First-principles data

Within transition-state theory on optB88-vdW//r2SCAN+rVV10 (no better than guessing on published processes), the initial uptake of WCl5 after the inhibitor acetylacetone (enol) (100 Pa; a full layer wherever it stays) on W(110) (clean) vs. a-SiO$_2$ (4.1 OH nm⁻²) (at 10 Pa precursor) (remark: r2SCAN+rVV10 missed its lab check on sticking probabilities; first steps on ideal surfaces, not a film's selectivity; one patch of a glass that a learned potential made; the limits are for a further step that takes 1 s or no time; the slab has a lower form; this approach missed its lab check on selectivity; uptake on W(110) is rough) is found to have a lower bound on log10 of the ratio of uptake rates, W(110) to SiO$_2$, at 250 °C of -11.7, a lower bound on log10 of the ratio of uptake rates, W(110) to SiO$_2$, at 400 °C of -12.4, a lower bound on log10 of the ratio of uptake rates, W(110) to SiO$_2$, at 550 °C of -12.7, an upper bound for the uptake rate on W(110) relative to that on SiO$_2$, as log10, at 250 °C of -9.2, an upper bound for the uptake rate on W(110) relative to that on SiO$_2$, as log10, at 400 °C of -7.5 and an upper bound for the uptake rate on W(110) relative to that on SiO$_2$, as log10, at 550 °C of -6.2.